Calculated properties

HSE06@PBE predicts that ferroelectric lithium niobate (R3c) has a theoretical direct band gap of 5.494 eV. Experiment gives it a smallest direct gap of 3.9 eV (single crystal, 298 K, direct transition).